A (0001) slab of Ta-Nb compound Ta$_4$Nb$_3$ (space group R$\bar{3}$m, No. 166) (13.2 Å film) was studied in r2SCAN+SOC, where its E$_{vac}$ − E$_F$ equals 3.95 eV.

Within DFT (r2SCAN), a (11$\bar{2}$0) slab of Co-Ni-Cu-Al compound CoNiCuAl$_2$ (space group P3m1, No. 156) (5.9 Å film) is found to have an E$_{vac}$ − E$_F$ of 4.66 eV.

A (1 1 0) slab of Pd-Ag-Sn compound PdAg$_4$Sn (space group C2/m, No. 12) (7.6 Å film) was studied in TM, where its E$_{vac}$ − E$_F$ equals 4.40 eV.

Within HSE12, a (1 1 0) slab of Ti-Ru-Rh compound Ti$_5$Ru$_4$Rh (space group P4/mmm, No. 123) (6.5 Å film) is found to have an E$_{vac}$ − E$_F$ of 4.59 eV.

Within hybrid DFT (HSE06), Al$_3$Au$_2$RhZrHf$_2$ (0 1 0) (space group Amm2, No. 38) (17.4 Å film) is found to have an E$_{vac}$ − E$_F$ of 3.66 eV.

A (10$\bar{1}$0) slab of Ru-Rh compound Ru$_5$Rh (space group R32, No. 155) (8.1 Å film) was studied in DFT-PBEsol, where its E$_{vac}$ − E$_F$ equals 4.55 eV.

Within optB88-vdW, a neutral S vacancy (site 2 of 3) in a sheet of TiSnS3Se (36-atom cell) (remark: doubtful) is found to have an E$_{vac}$ − E$_F$ of 5.98 eV.

A (1 0 0) slab of barium chromium sulfide (BaCrS$_2$) (space group P4/nmm, No. 129) (6.8 Å film) was studied in DFT-PBEsol, where its E$_{vac}$ − E$_F$ equals 3.24 eV.

Within DFT (LDA), the (10-10) surface of ZrTiSn (space group P-62m) (12.9 Å film) is found to have an E$_{vac}$ − E$_F$ of 3.58 eV.

A (11$\bar{2}$0) slab of Co-Pd-Ni compound CoPd$_2$Ni$_4$ (space group R3m, No. 160) (6.4 Å film) was studied in DFT (r2SCAN), where its E$_{vac}$ − E$_F$ equals 4.44 eV.

Within HISS, the (0001) surface of Mg4In3 (space group P63/m) (5.3 Å film) is found to have an E$_{vac}$ − E$_F$ of 3.96 eV.

Within mBEEF, Hf$_4$NO (1 1 0) (space group P2$_1$/c, No. 14) (9.3 Å film) is found to have an E$_{vac}$ − E$_F$ of 3.18 eV.

A (10$\bar{1}$1) slab of Ta-Cr compound Ta$_{12}$Cr (space group R$\bar{3}$m, No. 166) (13.8 Å film) was studied in DFT-PBEsol, where its E$_{vac}$ − E$_F$ equals 4.18 eV.

A (10$\bar{1}$0) slab of calcium palladium antimonide (Ca$_2$Pd$_3$Sb) (space group P6$_3$/mmc, No. 194) (14.5 Å film) was studied in TASK, where its E$_{vac}$ − E$_F$ equals 2.44 eV.

Within DFT (r2SCAN), the (11-20) surface of TaVN (space group P3m1) (4.5 Å film) is found to have an E$_{vac}$ − E$_F$ of 3.63 eV.

Within DFT-PBEsol, a (0 0 1) slab of potassium vanadium bromide (K$_2$VBr$_6$) (space group C2/m, No. 12) (5.9 Å film) is found to have an E$_{vac}$ − E$_F$ of 5.46 eV.

A (10$\bar{1}$0) slab of Pd-Zn compound PdZn$_5$ (space group P$\bar{6}$2m, No. 189) (8.2 Å film) was studied in DFT (r2SCAN), where its E$_{vac}$ − E$_F$ equals 3.93 eV.

A (010) thin film of Ga (about 12 Å thick, with Al for the outermost Ga) was studied in hybrid DFT (HSE06), where its E$_{vac}$ − E$_F$ equals 4.38 eV.

A (101) film of WRh3Al2 (about 11 Å thick ({301} on the underlying tetragonal axes), with Co for the outermost Al) was studied in hybrid DFT (HSE06), where its E$_{vac}$ − E$_F$ equals 4.08 eV.

A (0 1 0) slab of Ti-Mo compound TiMo$_8$ (space group C2/m, No. 12) (8.8 Å film) was studied in r2SCAN+SOC, where its E$_{vac}$ − E$_F$ equals 4.53 eV.

Within DFT (r2SCAN), the (001) surface of ScHfNi (space group Pnma) (3.8 Å film) is found to have an E$_{vac}$ − E$_F$ of 2.81 eV.

Within WC, the (110) surface of PdAu8 (space group I4/mmm) (12.2 Å film) is found to have an E$_{vac}$ − E$_F$ of 5.09 eV.

Within hybrid DFT (HSE06), a (11$\bar{2}$0) thin film of La-Ag-Zn compound LaAg$_2$Zn (about 11 Å thick (on the ordered crystal's own axes), with Cu for the outermost Ag) is found to have an E$_{vac}$ − E$_F$ of 3.35 eV.

Within DFT-PBEsol, Ni$_3$Pd$_3$Ge$_2$Si (10$\bar{1}$0) (space group P$\bar{6}$2m, No. 189) (21.5 Å film) is found to have an E$_{vac}$ − E$_F$ of 4.74 eV.

Within DFT-PBEsol, the (110) surface of MnFe4PtNi4 (space group P4mm) (7.2 Å film) is found to have an E$_{vac}$ − E$_F$ of 4.78 eV.

A (1 0 1) slab of titanium aluminum antimonide (Ti$_5$AlSb$_2$) (space group I4/mcm, No. 140) (4.6 Å film) was studied in vdW-DF-cx, where its E$_{vac}$ − E$_F$ equals 3.70 eV.

The (100) surface of Sc3CAs (space group Cmcm) (7.1 Å film) was studied in SOGGA, where its E$_{vac}$ − E$_F$ equals 3.10 eV.

The (311) surface of ScRh3 (space group Pm-3m) (7.0 Å film) was studied in hybrid DFT (HSE06), where its E$_{vac}$ − E$_F$ equals 4.06 eV.

A sheet of MoReS4 (space group C2/m) (1 layer) was studied in rev-vdW-DF2, where its E$_{vac}$ − E$_F$ equals 5.91 eV.

A (1 1 0) slab of V-Mn-Fe-Al compound VMnFeAl (space group F$\bar{4}$3m, No. 216) (4.0 Å film) was studied in DFT-PBEsol (remark: doubtful), where its E$_{vac}$ − E$_F$ equals 4.69 eV.

A (010) thin film of hafnium gold nitride (HfAuN) (about 10 Å thick (on the ordered crystal's own axes), with Ag for the outermost Au) was studied in HISS, where its E$_{vac}$ − E$_F$ equals 3.43 eV.

A (110) thin film of La-Au compound LaAu$_2$ (about 8 Å thick, with Pt for the outermost Au) was studied in BEEF-vdW, where its E$_{vac}$ − E$_F$ equals 3.73 eV.